DFT results

ωB97X-D3(BJ) gives the reactant complex of the gas-phase abstraction Ir(EtCp)(CO)2 + OH → Ir(cyclo[C(CHCH3)CHCHCHCH])(CO)2 + H2O (total electron spin 1/2) an entropy difference ΔS vs. free reactants (298 K, 1 bar) of -133.2 J/(mol K), an Ir–O distance for the extra bond between the two reactants of 2.36 angstrom, a Mayer bond order (MBO) of the additional Ir–O bond linking the reactants of 0.48, a sum of Hirshfeld charges on the atoms of the first reactant of 0.31 e and a net unpaired spin population on the atoms from the first reactant of 0.59. ωB97X-D3(BJ) predicts that the reactant adduct of the vapor-phase abstraction step Zn(C₂H₅)₂ + NH₂ → Zn(C₂H₄)(C₂H₅) + NH₃ (total electron spin 1/2) has an entropy difference ΔS vs. free reactants (298 K, 1 bar) of -121.4 J/(mol K), a Zn–N distance for the extra bond between the two reactants of 1.83 angstrom, a Mayer bond order (MBO) of the additional Zn–N bond linking the reactants of 0.98, a sum of Hirshfeld charges on the atoms of the first reactant of 0.30 e and a net unpaired spin population on the atoms from the first reactant of 0.98. ωB97X-D3(BJ) gives the product complex of the gas-phase silylation Ti(CH3)Cl3 + SiH2Cl2 → Ti(SiHCl2)(CH3)Cl2 + HCl (singlet) an entropy difference ΔS vs. free reactants (298 K, 1 bar) of -158.6 J/(mol K), a C–Si distance for the extra bond between the two reactants of 2.62 angstrom, a Mayer bond order (MBO) of the additional C–Si bond linking the reactants of 0.15 and a sum of Hirshfeld charges on the atoms of the first reactant of -0.03 e. ωB97X-D3(BJ) predicts that the reactant complex of the gas-phase oxidative addition Rh(hfac)(CO) + H2O → RhH(hfac)(OH)(CO) (singlet; hfac: hexafluoroacetylacetonate) has an entropy difference ΔS vs. free reactants (298 K, 1 bar) of -142.0 J/(mol K) and a sum of Hirshfeld charges on the atoms of the first reactant of -0.21 e. ωB97X-D3(BJ) gives the reactant complex of the gas-phase oxidative addition Cu(acac) + H2O → CuH(acac)(OH) (singlet; acac: acetylacetonate) an entropy difference ΔS vs. free reactants (298 K, 1 bar) of -124.8 J/(mol K) and a sum of Hirshfeld charges on the atoms of the first reactant of -0.13 e. ωB97X-D3(BJ) predicts that the product complex of the gas-phase ligand exchange SiF3CH2CH3 + Zn(C2H5)2 → SiF2(CH2CH3)2 + Zn(C2H5)F (singlet) has an entropy difference ΔS vs. free reactants (298 K, 1 bar) of -166.0 J/(mol K) and a sum of Hirshfeld charges on the atoms of the first reactant of -0.29 e. ωB97X-D3(BJ) predicts that the prereaction complex for gas-phase formation of Al(NH₂)₃ and C₂H₆ from Al(C₂H₅)(NH₂)₂ and NH₃ by protonolysis (singlet spin state) has an entropy difference ΔS vs. free reactants (298 K, 1 bar) of -125.0 J/(mol K) and a sum of Hirshfeld charges on the atoms of the first reactant of -0.28 e. ωB97X-D3(BJ) predicts that the reactant complex of the gas-phase protolysis Pt(CH3)(cod)Cl + HCl → Pt(cod)Cl2 + CH4 (singlet; cod: 1,5-cyclooctadiene) has an entropy difference ΔS vs. free reactants (298 K, 1 bar) of -129.6 J/(mol K) and a sum of Hirshfeld charges on the atoms of the first reactant of 0.07 e. ωB97X-D3(BJ) gives the product complex of the gas-phase ligand exchange IrF6 + Ga(CH3)3 → Ir(CH3)F5 + Ga(CH3)2F (quartet) an entropy difference ΔS vs. free reactants (298 K, 1 bar) of -115.9 J/(mol K), a d(F–Ga) of the shorter extra bond linking the two reactants of 1.88 angstrom, a Mayer BO (F-Ga, shorter additional reactant–reactant bond) of 0.59, a d(F–Ga) of the longer extra bond linking the two reactants of 2.08 angstrom, a Mayer bond order of the longer additional F-Ga bond between the two reactants of 0.31 and a sum of Hirshfeld charges on the atoms of the first reactant of -0.61 e. ωB97X-D3(BJ) predicts that the reactant complex of the gas-phase insertion WOF4 + SiHCl → WO(SiHClF)F3 (singlet) has an entropy difference ΔS vs. free reactants (298 K, 1 bar) of -159.8 J/(mol K), a W–Cl distance for the extra bond between the two reactants of 2.40 angstrom, a Mayer bond order (MBO) of the additional W–Cl bond linking the reactants of 0.73 and a sum of Hirshfeld charges on the atoms of the first reactant of -0.04 e. ωB97X-D3(BJ) gives an intermediate of the gas-phase ligand exchange Rh(EtCp)(CO)2 + Al(CH3)3 → Rh(CH3)(CO)2 + Al(EtCp)(CH3)2 (spin multiplicity 1, containing both the breaking and the forming bonds) an entropy difference ΔS vs. free reactants (298 K, 1 bar) of -199.3 J/(mol K), a Rh–Al distance for the extra bond between the two reactants of 2.67 angstrom, a Mayer bond order (MBO) of the additional Rh–Al bond linking the reactants of 0.22 and a sum of Hirshfeld charges on the atoms of the first reactant of 0.16 e. ωB97X-D3(BJ) predicts that the reactant complex of the gas-phase protolysis YCp3 + HCOOH → Y(HCOO)Cp2 + CpH (singlet spin state) has an entropy difference ΔS vs. free reactants (298 K, 1 bar) of -157.1 J/(mol K) and a sum of Hirshfeld charges on the atoms of the first reactant of -0.18 e. ωB97X-D3(BJ) predicts that an intermediate of the gas-phase ligand exchange Ir(EtCp)(cod) + AlH3 → IrH(cod) + AlH2(EtCp) (singlet, with both the old and the new bonds; cod: 1,5-cyclooctadiene) has an entropy difference ΔS vs. free reactants (298 K, 1 bar) of -167.5 J/(mol K), an Ir–Al distance for the extra bond between the two reactants of 2.43 angstrom, a Mayer bond order (MBO) of the additional Ir–Al bond linking the reactants of 0.58, an Ir–H distance for the extra bond between the two reactants of 1.74 angstrom, a Mayer bond order (MBO) of the additional Ir–H bond linking the reactants of 0.45 and a sum of Hirshfeld charges on the atoms of the first reactant of -0.14 e. ωB97X-D3(BJ) gives the reactant complex of the gas-phase oxidative addition Ru(acac)2(CO) + N2H4 → Ru(acac)2(NH2)2(CO) (singlet; acac: acetylacetonate) an entropy difference ΔS vs. free reactants (298 K, 1 bar) of -166.6 J/(mol K) and a sum of Hirshfeld charges on the atoms of the first reactant of -0.20 e. ωB97X-D3(BJ) predicts that the reactant complex of the gas-phase abstraction Hf(CH3O)4 + Cl → Hf(CH3O)3(HCHO) + HCl (doublet) has an entropy difference ΔS vs. free reactants (298 K, 1 bar) of -103.7 J/(mol K), a Hf–Cl distance for the extra bond between the two reactants of 2.43 angstrom, a Mayer bond order (MBO) of the additional Hf–Cl bond linking the reactants of 0.88, a sum of Hirshfeld charges on the atoms of the first reactant of 0.28 e and a net unpaired spin population on the atoms from the first reactant of 0.96. ωB97X-D3(BJ) gives the prereaction complex for gas-phase formation of MoO(NH₂)₄ and HCl from MoO(NH₂)₃Cl and NH₃ by protonolysis (singlet spin state) an entropy difference ΔS vs. free reactants (298 K, 1 bar) of -137.8 J/(mol K) and a sum of Hirshfeld charges on the atoms of the first reactant of -0.18 e. ωB97X-D3(BJ) predicts that the prereaction complex for gas-phase formation of Hf(CH₃O)₂(OH)₂ and CH₃OH from Hf(CH₃O)₃(OH) and H₂O by protonolysis (singlet spin state) has an entropy difference ΔS vs. free reactants (298 K, 1 bar) of -151.9 J/(mol K) and a sum of Hirshfeld charges on the atoms of the first reactant of -0.16 e. ωB97X-D3(BJ) predicts that the exit-channel complex of the gas-phase TaF₅ + GeH₄ → TaHF₄ + GeH₃F ligand exchange (singlet spin state) has an entropy difference ΔS vs. free reactants (298 K, 1 bar) of -125.9 J/(mol K) and a sum of Hirshfeld charges on the atoms of the first reactant of -0.22 e. ωB97X-D3(BJ) gives the reactant complex of the gas-phase ligand exchange NiCp(NO) + AlCl3 → NiCl(NO) + AlCpCl2 (singlet spin state) (remark: spin-contaminated) an entropy difference ΔS vs. free reactants (298 K, 1 bar) of -151.0 J/(mol K), a N–Al distance for the extra bond between the two reactants of 1.96 angstrom, a Mayer bond order (MBO) of the additional N–Al bond linking the reactants of 0.64, a sum of Hirshfeld charges on the atoms of the first reactant of 0.12 e and a first-reactant net spin population, absolute value of 0.00. ωB97X-D3(BJ) gives the product complex of the gas-phase abstraction Rh(Me-amd)(CO)2 + O → Rh(CH3NC(CH2)NCH3)(CO)2 + OH (triplet; Me-amd: N,N'-dimethylacetamidinate) an entropy difference ΔS vs. free reactants (298 K, 1 bar) of -119.6 J/(mol K), a Rh–O distance for the extra bond between the two reactants of 2.14 angstrom, a Mayer bond order (MBO) of the additional Rh–O bond linking the reactants of 0.84, a sum of Hirshfeld charges on the atoms of the first reactant of 0.45 e and a net unpaired spin population on the atoms from the first reactant of 1.73. ωB97X-D3(BJ) predicts that the product complex for the gas-phase protonolysis reaction PtH₃F₃ + H₂ → PtH₄F₂ + HF (on the triplet surface) (remark: a species has a lower, rearranged form) has an entropy difference ΔS vs. free reactants (298 K, 1 bar) of -93.1 J/(mol K). ωB97X-D3(BJ) gives the product complex of the gas-phase protolysis Mo(N(CH3)2)4 + CH3CH(CH3)OH → Mo(CH3CH(CH3)O)(N(CH3)2)3 + HN(CH3)2 (singlet spin state) an entropy difference ΔS vs. free reactants (298 K, 1 bar) of -185.6 J/(mol K) and a sum of Hirshfeld charges on the atoms of the first reactant of 0.13 e. ωB97X-D3(BJ) gives the reactant complex of the gas-phase abstraction Ti(CH3)2Cp2 + Cl → Ti(CH2)(CH3)Cp2 + HCl (total electron spin 1/2) an entropy difference ΔS vs. free reactants (298 K, 1 bar) of -111.9 J/(mol K), a C–Cl distance for the extra bond between the two reactants of 2.83 angstrom, a Mayer bond order (MBO) of the additional C–Cl bond linking the reactants of 0.19, a sum of Hirshfeld charges on the atoms of the first reactant of 0.27 e and a net unpaired spin population on the atoms from the first reactant of 0.56. ωB97X-D3(BJ) predicts that the product complex of the gas-phase ligand exchange Ni(CH2CHCH2)Cp + SiH(CH3)3 → NiHCp + Si(CH2CHCH2)(CH3)3 (singlet) has an entropy difference ΔS vs. free reactants (298 K, 1 bar) of -168.9 J/(mol K) and a sum of Hirshfeld charges on the atoms of the first reactant of -0.03 e.